First-principles data

DD-RSH-CAM predicts that zirconium incorporated on the titanium sublattice in rutile (titanium dioxide) (remark: this charge state isn't settled) has an off-center displacement of Zr (charge state +2) of 0.11 Å.